Calculated properties

Formula & Symmetry & System & Functional & Remark & Result \\
\hline
triclinic C12H12Br2Cl2CuN2 & P-1 & - & rVV10 & - & net magnetic moment μ 0.03 μB/atom \\
tetragonal titanium tungsten phosphide Ti2WP2 & P4/mbm & in the Ti2WB2 lattice & DFT-PBEsol & - & average DOS within approximately ±0.2 eV of the Fermi level 0.539 states/eV per atom; G_H 213.1 GPa; Young's modulus (Voigt–Reuss–Hill average) 551.1 GPa; elastic constant C11 763.9 GPa; elastic constant C12 328.3 GPa; elastic constant C13 327.1 GPa \\
monoclinic C6H6N2O4S & Cc & - & HSE06+D3 & - & minimum first-shell distance around C 1.081 Å; longest C bond length in the first coordination shell 1.453 Å \\
rhombohedral zinc gallium selenide Zn3Ga2Se6 & R3 & - & DFT-r2SCAN & - & lattice parameter a 6.866 Å; c 19.35 Å; ρ 5.104 g/cm^3; mean nearest-neighbour distance 2.408 Å; minimum first-shell distance around Ga 2.422 Å; longest Ga bond length in the first coordination shell 2.445 Å \\
Sc4IrPt2Zn & R-3m & - & DFT-r2SCAN & - & formation energy from the elements -1.07 eV atom⁻¹ \\
rhombohedral BrF2Na & R-3m & -2.4% isotropic strain within the (0001) plane & DFT-r2SCAN & - & strong-absorption onset (α = 10 μm⁻¹) 5.373 eV; reflectance at 589 nm 6.669 %; index of refraction at 589 nm 1.696; imaginary part of the refractive index at 589 nm 0.001; index of refraction at 193 nm 2.684; imaginary part of the refractive index at 193 nm 1.516 \\
orthorhombic As2BiLi12P & Imm2 & uniaxial [010] strain of -3.6% & PBEsol+D3(BJ) & - & m_e* 0.27 m_0 \\
tetragonal Sr-Cu-Ga compound SrCu2Ga2 & P4/nmm & - & DFT-r2SCAN & - & average DOS within approximately ±0.2 eV of the Fermi level 0.451 states/eV per atom \\
orthorhombic Ge3Hf2Ni2Si & Amm2 & - & PET-OMat-S (machine-learned potential) & - & lowest optical-branch frequency at the BZ center (negative for an imaginary mode) 55.40 1/cm \\
TiRuAl2 & F-43m & +0.75% biaxial strain in the (111) plane & QSGW & - & computed lowest direct bandgap 0.793 eV \\
orthorhombic magnesium silver fluoride Mg2AgF5 & Cmcm & - & PET-MAD-S 1.6 (machine-learned potential) & - & cell volume per atom 12.3 A^3/atom \\
hexagonal Ba-Cd compound BaCd2 & P6/mmm & - & DFT-PBEsol & doubtful & ρ 6.530 g/cm^3 \\